Computed values

When the reaction N-TaCl4* + NH3 → N-TaCl3(NH2)* + HCl (co-reactant's ligand exchange; following N-H* + TaCl5 → N-TaCl4* + HCl; the grafted Ta is bonded to one N of the surface; one surface proton has also moved) on beta-Si3N4 (0001) surface, 6.0 NH2/nm² + 6.0 NH/nm² (1.50 nm² cell) is calculated with ωB97M-V//r²SCAN+rVV10 (remark: r2SCAN+rVV10 missed its lab check on barriers; the saddle may be that of another motion), the activation energy (largest minimum-to-saddle rise) is 1.30 eV and the transition state energy with respect to the isolated reactants is 0.36 eV.
When the reaction La-O-H* + InMe3 → La-O-InMe2* + CH4 (next cycle's ligand exchange; following O-H* + LaCp3 → O-La(C5H5)2* + CpH and then O-La(C5H5)2* + H2O → O-La(C5H5)(OH)* + CpH and then O-La(C5H5)(OH)* + H2O → O-La(OH)2* + CpH; the grafted La is bonded to two O and two OH of the surface) on α-cristobalite SiO2(101) surface with 4.9 single silanol groups/nm² (1.63 nm² cell) is calculated with HSE06-D3(BJ)//r²SCAN+rVV10 (remark: r2SCAN+rVV10 missed its lab check on barriers; a higher saddle may lie on the way; the reference surface relaxed to a lower form; the starting fragment isn't quite the equation's), the forward barrier from the adsorbed state is 0.92 eV, the ETS relative to the separated reactants is -0.23 eV and the E(TS) − E(adsorbed products) is 1.64 eV.
When the etch step (*Si)2(*SiBr)SiBr + H2O(g) → (*Si)2SiBr(OH) + *SiHBr (H2O breaking the Si-Si dimer bond) on bromine-passivated Si(100)-2×1 surface with one bromine atom on each dimer atom (1.18 nm² cell) is calculated with rev-vdW-DF2//r²SCAN+rVV10 (remark: r2SCAN+rVV10 missed its lab check on barriers), the forward barrier from the adsorbed state is 1.76 eV and the overall activation energy (maximum energy increase from any state to any subsequent state) is 1.76 eV.